Computed values

Sr7W4O19 (C2/m, No. 12), no spin by r2SCAN -> ΔHf -2.95 eV atom⁻¹
ZrP2S7 (C2, No. 5) by r2SCAN+rVV10 -> ΔHf -0.70 eV atom⁻¹
CuHfTaS5 (Cmc21, No. 36) by r2SCAN+rVV10 -> ΔHf -1.20 eV atom⁻¹
ullmannite-type PdSbTe by r2SCAN -> ΔHf -0.38 eV atom⁻¹
TaOI2 (Pmmn) by r2SCAN+rVV10 -> ΔHf -1.47 eV atom⁻¹
Ca2GaN (Cmcm) by r2SCAN+rVV10 -> ΔHf -0.80 eV atom⁻¹
SrIr6Sb4 (P-6m2) by r2SCAN -> ΔHf -0.20 eV atom⁻¹
HgICl (Cmc21, No. 36) by r2SCAN+rVV10 -> ΔHf -0.57 eV atom⁻¹
HfGeO4 (I41/amd) by HSE06 -> ΔHf -2.67 eV atom⁻¹
BaRuB (P4/nmm) by PBEsol -> ΔHf -0.22 eV atom⁻¹
ordered Cs0.2Na0.4Li0.4Cl (Amm2, No. 38) by r2SCAN -> ΔHf -2.08 eV atom⁻¹
TlScTe2 (P63/mmc, No. 194) by r2SCAN -> ΔHf -1.07 eV atom⁻¹